Formula, Case, Functional, Remark, Charge state with minimum formation energy at the Al0.25Ga0.75N VBM [e], Stable charge state for the Fermi level at the Al0.25Ga0.75N conduction band minimum [e]
interstitial H near the interface of Si3N4 on the polar faces of Al0.25Ga0.75N, "5.8 Å into the Al0.25Ga0.75N from interface 2, the N face, (000-1), of Al0.25Ga0.75N against Si3N4, bonded to 1 N at charge +1, bonded to 3 Al at charge -1", HSE06, one site in one model; shallow levels aren't counted; its depth differs with its charge, 1, -1
Al2O3/Al0.25Ga0.75N(0001) interface with a nearby oxygen vacancy, "1.1 Å deep in a-Al2O3 on N-face Al0.25Ga0.75N (000-1), interface 2", HSE06, one site in one model; shallow levels aren't counted; a nearby site is lower; a lower state of another sort isn't counted; the defect moves or rebonds away from this site; a lower structure may be missing, 2, 0.00